Calculated properties

1. pristine W(110), surface W atom (bonded to 10 W, and to O and N of the adsorbate; 0.1 Å above the adsorbate-free surface's top heavy atom) beside reacted N2O (split into N2 (on W) and O (on W)), coverage 0.88 per nm²: PBEsol ΔSCF on r²SCAN+rVV10 geometries (remark: its lab check passed, but had no case like this; other products may be lower) tungsten 4f7/2 electron binding energy below the Fermi level after calibration against a single experimental peak 31.82 eV, W 4f7/2 binding energy shift relative to the substrate peak 0.42 eV